Formula, Space group, Functional, Remark, Magnetic moment per atom [μB/atom]
Pb2Al2O5, "C2, #5", HSE06 hybrid DFT, -, 0.00
CsRu2P2, "Amm2, #38", r²SCAN+rVV10, -, 0.00
CeIr2B2, "Fddd, #70", r2SCAN meta-GGA, the magnetic order is undecided, 0.22
nickel polonide, "P6_3/mmc, #194", r²SCAN+rVV10, -, 0.00
Rb2ZrBr6, Fm-3m, r²SCAN+rVV10, -, 0.00
cubic perovskite BaMoO3, "Pm-3m, #221", r2SCAN meta-GGA, -, 0.00
cadmium gallate, "Pnma, #62", r2SCAN meta-GGA, -, 0.00
Zn3BN3, "P6_3/mmc, #194", r²SCAN+rVV10, -, 0.00
LiCrGeO4, "P2/m, #10", r²SCAN+U, -, 0.00
Rb2ZrO2S, "Cmcm, #63", r²SCAN+rVV10, -, 0.00
TaIrPd2, "R-3m, #166", r2SCAN meta-GGA, -, 0.00
GaZrSe, "P4/nmm, #129", r²SCAN+rVV10, -, 0.00